gaseous BCl(NMe2)2, name: chlorobis(dimethylamino)borane by ωB97X-D3(BJ) → B–Cl distance 1.808 Å, distance from central B to ligand N 1.416 Å, θ(Cl–B–N) 118 degrees, N–B–N interatomic angle 125 degrees